Computed values

Within DFT (PBEsol), triclinic LiOsCl<sub>6</sub> (P-1) is found to have a formation enthalpy of -0.81 eV/atom.